DFT results

- zincblende GaSb: PBEsol bulk modulus 53 GPa; vs lab value: bulk modulus 57.8 GPa (zincblende)
- Ti<sub>5</sub>Co<sub>4</sub>Al (P4/mmm, No. 123): EAM (force field) (remark: doubtful: it relaxed to a cell whose proportions differ from the given one's by over 8%) bulk modulus 119 GPa
- Ba<sub>2</sub>Cu<sub>2</sub>ZnO<sub>2</sub>S<sub>2</sub> (I4/mmm, No. 139): PBEsol bulk modulus 84 GPa
- LuNb<sub>2</sub>Al<sub>4</sub> (I4/mmm, No. 139): HSEsol bulk modulus 129 GPa
- Sr3Fe2O4Br2 (I4/mmm): PET-OMat-S (machine-learned potential) bulk modulus 38 GPa
- MgNi<sub>5</sub> (Cmmm, No. 65): SevenNet-0 (machine-learned potential) bulk modulus 156 GPa
- Mn<sub>2</sub>NiSn<sub>3</sub> (Cmmm, No. 65): PET-OMat-S (machine-learned potential) bulk modulus 71 GPa
- NaInTiF<sub>6</sub> (P312, No. 149): PBEsol bulk modulus 25 GPa